Calculated properties

Formula & System & Functional & Remark & H binding energy relative to interstitial H 2.1 Å into a-Al2O3, positive if bound, EF at the CBM of a-Al2O3 [eV] \\
\hline
O vacancy with added H near the amorphous Al2O3/amorphous SiO2 interface & 5.2 Å into the amorphous Al2O3 from interface 1 & hybrid DFT (HSE06) & one site in one model; not checked against measurements & -0.99 \\